- Al3Ga3InSb7 [R3m]: HSE06 computed direct band gap 0.725 eV